Simulation summary

crystal; system; functional; remark; DOS at the Fermi level in cation layer 7 [per eV per cation]; DOS at the Fermi level in cation layer 8 [per eV per cation]
(0001)-oriented wurtzite Zn0.67Mg0.33O between short-circuited zirconium-terminated ZrN(111) electrodes; 8 cation planes, ordered alloy with zigzag chains of the minority cation, rock-salt ZrN strained to the film, single domain, planes counted from the interface the polarization points away from; r2SCAN+rVV10; "not checked against measurements; an interface reacted"; 0.0064; 0.015
RuAl/Hf0.5Zr0.5O2/RuAl capacitor (polar Pca2_1 (001) film, (110) electrodes, short-circuited); 8 cation planes thick, ordered alloy, CsCl-type RuAl strained to fit the film, abrupt single-domain model, polarization counted from cubic fluorite, with 1/2 O removed and 1/2 F added for each outermost cation at its top interface, polarized away from the top interface, planes counted from the interface that the polarization points away from; r2SCAN+rVV10; not checked against measurements; 0.0054; 0.10